{"compound": "PdNi2Ge2Si", "space_group": "P4mm", "method": "vdW-DF-cx", "DOS near EF (about ±0.4 eV) [states/eV per atom]": 0.451}
{"compound": "Ta3Pd7Au2", "space_group": "I4/mmm", "system": "Ti substituting for Ta (next to 12 Pd), 1 in 6", "method": "DFT (r2SCAN)", "DOS near EF (about ±0.4 eV) [states/eV per atom]": 0.449}
{"compound": "A15 Cr3Ir", "system": "iridium-site indium (InIr), substituted fraction x = 1/8", "method": "DFT (PBEsol)", "DOS near EF (about ±0.4 eV) [states/eV per atom]": 1.291}
{"compound": "La-Ru-Zn compound La3Ru2Zn9", "space_group": "C2/m", "system": "neutral lanthanum self-interstitial (La_i), 28-atom supercell", "method": "hybrid DFT (HSE06)", "DOS near EF (about ±0.4 eV) [states/eV per atom]": 0.530}
{"compound": "Hf-Au-Ag compound HfAuAg", "space_group": "P4/nmm", "system": "neutral silver on the gold site (AgAu), 24-atom supercell", "method": "vdW-DF-cx", "DOS near EF (about ±0.4 eV) [states/eV per atom]": 0.403}
{"compound": "Pt-Ni-Ag-Al compound PtNi6AgAl8", "space_group": "Cmmm", "method": "v2-sregTM", "DOS near EF (about ±0.4 eV) [states/eV per atom]": 0.395}
{"compound": "ordered Zr0.5Ti0.5Zn2", "space_group": "F-43m", "system": "neutral titanium on the zirconium site (TiZr), 24-atom supercell", "method": "hybrid DFT (HSE06)", "DOS near EF (about ±0.4 eV) [states/eV per atom]": 0.322, "spin polarization around the Fermi energy [%]": 1.99, "total magnetic moment per cell [Bohr magnetons]": 11.19, "max. atomic spin moment ms [Bohr magnetons]": 1.528}
{"compound": "Ti2CF2 MXene", "system": "neutral fluorine self-interstitial (F_i), 35-atom supercell", "method": "HSE06+D3(BJ)", "DOS near EF (about ±0.4 eV) [states/eV per atom]": 0.226}
{"compound": "Ge3Bi2S6", "space_group": "R3m", "system": "neutral sulfur monovacancy (VS) (site 1 of 6), 33-atom supercell", "method": "OFR2", "DOS near EF (about ±0.4 eV) [states/eV per atom]": 0.228}
{"compound": "ScZrSi (scandium zirconium silicide)", "space_group": "P4/nmm", "system": "neutral silicon monovacancy (VSi), 24-atom supercell", "method": "DFT (r2SCAN)", "DOS near EF (about ±0.4 eV) [states/eV per atom]": 0.788}
{"compound": "YCo9Si2 (yttrium cobalt silicide)", "space_group": "I4_1/amd", "system": "cobalt-site manganese (MnCo) (12-fold site), substituted fraction x = 1/18", "method": "DFT (PBEsol)", "DOS near EF (about ±0.4 eV) [states/eV per atom]": 1.133, "spin polarization around the Fermi energy [%]": -34.17, "total magnetic moment per cell [Bohr magnetons]": 19.93, "max. atomic spin moment ms [Bohr magnetons]": 2.729}
{"compound": "Nb-Rh compound NbRh7", "space_group": "Fm-3m", "system": "neutral niobium monovacancy (VNb), 32-atom supercell", "method": "DFT (r2SCAN)", "DOS near EF (about ±0.4 eV) [states/eV per atom]": 1.012}
{"compound": "Y12In3Al", "space_group": "P4/mmm", "system": "neutral Y vacancy (site 1 of 5), 32-atom cell", "method": "DFT (PBEsol)", "DOS near EF (about ±0.4 eV) [states/eV per atom]": 1.155}
{"compound": "Rh-Pd-Ni compound RhPd6Ni", "space_group": "P4/mmm", "method": "optPBE-vdW", "DOS near EF (about ±0.4 eV) [states/eV per atom]": 1.649, "spin polarization around the Fermi energy [%]": -20.29, "max. atomic spin moment ms [Bohr magnetons]": 0.802}
{"compound": "Zr6C2NSe3", "space_group": "C2/m", "method": "DFT (PBEsol)", "DOS near EF (about ±0.4 eV) [states/eV per atom]": 0.400}
{"compound": "La3Pt2Ge4 (lanthanum platinum germanide)", "space_group": "C2/m", "method": "hybrid DFT (HSE06)", "DOS near EF (about ±0.4 eV) [states/eV per atom]": 0.391, "G_Hill [GPa]": 47.96, "isotropic Young's modulus in the Voigt–Reuss–Hill (VRH) scheme [GPa]": 122.5, "Poisson's ratio (Voigt–Reuss–Hill average)": 0.277}
{"compound": "Mo-Pt-Pd compound MoPt6Pd", "space_group": "P4/mmm", "method": "hybrid DFT (HSE06)", "DOS near EF (about ±0.4 eV) [states/eV per atom]": 0.703}
{"compound": "MoN (molybdenum nitride)", "space_group": "P6_3/mmc", "system": "molybdenum-site potassium (KMo) (site 1 of 2), substituted fraction x = 1/16", "method": "BEEF-vdW", "DOS near EF (about ±0.4 eV) [states/eV per atom]": 0.399}
{"compound": "Sc2SbS", "space_group": "Pmmn", "method": "DFT (r2SCAN)", "DOS near EF (about ±0.4 eV) [states/eV per atom]": 0.462}
{"compound": "Fe3Co4NiB4 (iron cobalt nickel boride)", "space_group": "Cm", "method": "DFT (LDA)", "DOS near EF (about ±0.4 eV) [states/eV per atom]": 0.971, "spin polarization around the Fermi energy [%]": -38.01, "max. atomic spin moment ms [Bohr magnetons]": 2.009}
{"compound": "La2Rh4AgAs3 (lanthanum rhodium silver arsenide)", "space_group": "P-4m2", "system": "neutral rhodium monovacancy (VRh) (site 1 of 3), 30-atom supercell", "method": "SCAN+rVV10", "DOS near EF (about ±0.4 eV) [states/eV per atom]": 0.497}
{"compound": "Ba5Ga2Sb (barium gallium antimonide)", "space_group": "Fmmm", "system": "neutral barium monovacancy (VBa) (site 1 of 3), 32-atom supercell", "method": "DFT (PBEsol)", "DOS near EF (about ±0.4 eV) [states/eV per atom]": 0.946}
{"compound": "Zr4Ti3N7 (zirconium titanium nitride)", "space_group": "P-1", "method": "MS1", "DOS near EF (about ±0.4 eV) [states/eV per atom]": 0.370}
{"compound": "YSc2AlC", "space_group": "P4/mmm", "method": "WC", "DOS near EF (about ±0.4 eV) [states/eV per atom]": 0.464}
{"compound": "Ag-In compound AgIn2", "space_group": "Fm-3m", "system": "neutral silver monovacancy (VAg), 24-atom supercell", "method": "SOGGA", "remark": "doubtful", "DOS near EF (about ±0.4 eV) [states/eV per atom]": 0.372}
{"compound": "ordered In0.25Ga0.75As", "space_group": "Pm-3m", "method": "MS-B86bl", "DOS near EF (about ±0.4 eV) [states/eV per atom]": 0.504}
{"compound": "Sr3Cu2Fe2As4 (strontium copper iron arsenide)", "space_group": "P-3m1", "system": "neutral copper monovacancy (VCu), 33-atom supercell", "method": "DFT (r2SCAN)", "DOS near EF (about ±0.4 eV) [states/eV per atom]": 0.406, "spin polarization around the Fermi energy [%]": -18.44, "total magnetic moment per cell [Bohr magnetons]": 20.93, "max. atomic spin moment ms [Bohr magnetons]": 3.271}
{"compound": "L12 PtNi3", "space_group": "Pm-3m", "system": "Mn substituting for Ni, 1 in 24", "method": "r2SCAN+rVV10", "DOS near EF (about ±0.4 eV) [states/eV per atom]": 1.072, "spin polarization around the Fermi energy [%]": -68.30, "total magnetic moment per cell [Bohr magnetons]": 25.7, "max. atomic spin moment ms [Bohr magnetons]": 3.760}
{"compound": "BaIrP (barium iridium phosphide)", "space_group": "P2_13", "system": "phosphorus-site selenium (SeP), substituted fraction x = 1/8", "method": "SCAN+rVV10", "DOS near EF (about ±0.4 eV) [states/eV per atom]": 0.262}
{"compound": "ordered W0.5Mo0.5Ru3", "space_group": "P-3m1", "system": "neutral molybdenum on the ruthenium site (MoRu) (next to 3 Mo, 8 Ru and 1 W), 48-atom supercell", "method": "SG4", "DOS near EF (about ±0.4 eV) [states/eV per atom]": 0.976}
{"compound": "Fe-Pd compound Fe3Pd2", "space_group": "P4/mmm", "method": "DFT (PBEsol)", "DOS near EF (about ±0.4 eV) [states/eV per atom]": 0.863, "spin polarization around the Fermi energy [%]": -40.04, "G_Hill [GPa]": 83.68, "isotropic Young's modulus in the Voigt–Reuss–Hill (VRH) scheme [GPa]": 220.7, "elastic stiffness constant C11 [GPa]": 352.1, "elastic stiffness constant C12 [GPa]": 94.47}
{"compound": "quadruple perovskite CeMn4Cu3O12", "method": "DFT (PBEsol)", "DOS near EF (about ±0.4 eV) [states/eV per atom]": 0.597, "spin polarization around the Fermi energy [%]": 2.35, "max. atomic spin moment ms [Bohr magnetons]": 2.281}